PBE+U run on NaFe2OF5 [Imm2] finished: E(lowest non-altermagnetic order) − E(lowest altermagnetic order) = 46.9 meV per magnetic atom, average altermagnetic spin splitting = 0.081 eV, max. AM spin splitting = 0.38 eV
r2SCAN+U run on CuCrF6 [P21/m] finished: E(lowest non-altermagnetic order) − E(lowest altermagnetic order) = 27.1 meV per magnetic atom, average altermagnetic spin splitting = 0.002 eV, max. AM spin splitting = 0.01 eV